Computed values

MgV2Ga4 [I4/mmm]
functional: DFT-r2SCAN
crystal density: 6.06 g/cc
decomposition energy ΔE_d (compound minus competing phases): -6 meV atom⁻¹
energy of cohesion: 3.48 eV atom⁻¹
density of states at the Fermi level: 0.18 per eV per atom

CaZr2N3 [Pnma]
functional: DFT-r2SCAN
crystal density: 5.79 g/cc
decomposition energy ΔE_d (compound minus competing phases): 60 meV atom⁻¹
energy of cohesion: 6.42 eV atom⁻¹
density of states at the Fermi level: 0.17 per eV per atom

MgFeIr [Imma]
functional: DFT-r2SCAN
crystal density: 9.83 g/cc
decomposition energy ΔE_d (compound minus competing phases): 49 meV atom⁻¹
energy of cohesion: 4.73 eV atom⁻¹
density of states at the Fermi level: 0.54 per eV per atom

orthorhombic scandium molybdate
functional: DFT-r2SCAN
crystal density: 3.06 g/cc
decomposition energy ΔE_d (compound minus competing phases): -67 meV atom⁻¹
energy of cohesion: 6.14 eV atom⁻¹